DFT results

Within HSE, Ba2HfReO6 (P4/mmm) is found to have a theoretical band gap of 2.7 eV. TbOsSi2 (Cmcm) (nonmagnetic calculation) was studied in GGA-PBE, where its energy of formation equals -0.7 eV per atom.